r²SCAN gives the (001) surface of KCuS (space group Pnma) (6.2 Å film) a VBM depth below vacuum of 3.3 eV.
HSEsol gives monoclinic MgPb6S7 (001) (space group C2/m, No. 12) (slab thickness = 9.1 Å) a VBM depth below vacuum of 5.0 eV.
HISS predicts that rhombohedral CaZnAsH (11-20) (space group R-3m, No. 166) (slab thickness = 6.1 Å) has a VBM depth below vacuum of 4.8 eV.
r²SCAN gives orthorhombic Zn2NI (001) (space group Pnma, No. 62) (slab thickness = 11.8 Å) a VBM depth below vacuum of 6.3 eV.
LDA predicts that orthorhombic Sr2Zn3O5 (010) (space group Immm, No. 71) (slab thickness = 6.3 Å) has a VBM depth below vacuum of 4.1 eV.
HISS gives orthorhombic ThCrS3 (001) (space group Pnma, No. 62) (slab thickness = 5.8 Å) (remark: not the ground state) a VBM depth below vacuum of 5.9 eV.
HSE06 predicts that monoclinic SrMn2F6 (010) (space group C2/m, No. 12) (slab thickness = 6.1 Å) (remark: not the ground state) has a VBM depth below vacuum of 6.0 eV.
optPBE-vdW gives a (110) slab of monoclinic barium titanate (BaTiO3) (space group C2/c, No. 15) (slab thickness = 15.1 Å) a VBM depth below vacuum of 5.6 eV.